Computed values

With r2SCAN+rVV10, we obtain for the band of the rock of CH3 bonded to Si (the highest in wavenumber of 3 such; 3 modes per cell) at the reacting site after the step O-H* + SiMe3Cl → O-SiMe3* + HCl on amorphous SiO2 with 4.1 OH per nm² (1.5 nm² cell) (remark: such values missed their lab check in r2SCAN+rVV10; one small patch, and a learned potential made the glass; the product may have lower forms) a position of the band's lowest-lying mode in the harmonic approximation of 838 1/cm and a harmonic wavenumber of the highest mode in the band of 881 1/cm.